Simulation summary

compound	case	theory	remark	E_B(Hf 4f7/2) (adsorbate-free surface E_vac = 0, calibrated to one experimental line) [eV]
bare m-HfO2(-111) surface	surface Hf atom (bonded to 6 O, and to O of the adsorbate; 1.4 Å below the adsorbate-free surface's top heavy atom) beside intact adsorbed MoO2Cl2, surface concentration Γ = 0.76 nm⁻²	r2SCAN ΔSCF on r2SCAN+rVV10 geometries	its lab check passed, but had no case like this; its calibration, in a metal, may not carry over; less sure for a transition metal in a compound	21.51